Calculated properties

Task: estimate the DD-r²SCAN result for an O self-interstitial paired with an O self-interstitial in α-Al2O3 [R-3c, rhombohedral] (global-minimum configuration found for each charge state) (remark: the supercell may bias an open shell's anisotropy; not checked against measurements).
Answer: strain derivative of the defect formation energy, dE_f/dε, for biaxial tension in the (001) plane, q = +2, EF at the VBM -490 meV/%, lowest slope of formation energy vs. tensile strain among defect orientations, uniaxial stress along [100], charge +2, Fermi level at the valence band maximum -228 meV/% and maximum strain derivative of the defect formation energy over orientations, uniaxial tension along [100], charge state +2, Fermi level at the VBM -125 meV/%

Q: What does HSE06 hybrid DFT give for Mn on Hf's site in monoclinic HfO2 [P21/c] (in its lowest form at each charge) (remark: the supercell may bias an open shell's anisotropy; not checked against measurements)?
A: The strain derivative of the defect formation energy, dE_f/dε, for biaxial tension in the (001) plane, q = -2, EF at the VBM is -125 meV/% and the slope of defect formation energy vs. tensile strain, uniaxial stress along [100], charge -2, Fermi level at the valence band edge is -98 meV/%.

Task: estimate the DD-r²SCAN result for a Fe-for-Ga substitution in InGaZnO4 [P2/m, monoclinic] (no cation disorder, lowest-energy defect geometry at each charge) (remark: the supercell may bias an open shell's anisotropy; not checked against measurements).
Answer: dE_f/dε for biaxial strain in the (001) plane, tension positive, q = 0 -17 meV/% and strain derivative of the defect formation energy under uniaxial tension along [100], charge state 0 0 meV/%

Task: estimate the DD-r²SCAN result for Nb on Zr's site in monoclinic ZrO2 [P21/c] (in its lowest form at each charge) (remark: the supercell may bias an open shell's anisotropy; not checked against measurements).
Answer: dE_f/dε for biaxial strain in the (001) plane, tension positive, q = 0 49 meV/% and strain derivative of the defect formation energy under uniaxial tension along [100], charge state 0 9 meV/%

Q: What does HSE06 hybrid DFT give for a B-for-Si substitution paired with a P-for-Si substitution in alpha-quartz SiO2 (global-minimum configuration found for each charge state) (remark: the supercell may bias an open shell's anisotropy; not checked against measurements)?
A: The strain derivative of the defect formation energy, dE_f/dε, for biaxial tension in the (001) plane, q = +1, EF at the VBM is 127 meV/%, the lowest slope of formation energy vs. tensile strain among defect orientations, uniaxial stress along [100], charge +1, Fermi level at the valence band maximum is 41 meV/% and the maximum strain derivative of the defect formation energy over orientations, uniaxial tension along [100], charge state +1, Fermi level at the VBM is 73 meV/%.

Q: What does HSE06 hybrid DFT give for an Au-for-Ga substitution in monoclinic Ga2O3 (global-minimum configuration found for each charge state) (remark: the supercell may bias an open shell's anisotropy; not checked against measurements)?
A: The strain derivative of the defect formation energy, dE_f/dε, for biaxial tension in the (001) plane, q = +1, EF at the VBM is -95 meV/% and the slope of defect formation energy vs. tensile strain, uniaxial stress along [100], charge +1, Fermi level at the valence band edge is 12 meV/%.